Computed values

* bond scission of adsorbed SiF2 that gives SiF* and F* on ruthenium (0001): optB88-vdW//rev-vdW-DF2 (remark: the same calculation in rev-vdW-DF2 missed its lab check) activation barrier relative to the adsorbed reactant 1.01 eV, transition-state level on the energy profile, with the gas-phase reactant as zero -1.69 eV
* reaction Mo(Cp)* → Mo(cyclo[CCHCHCHCH])* + H* on Mo(321): rev-vdW-DF2 (remark: this method missed its lab check) activation barrier relative to the adsorbed reactant 0.48 eV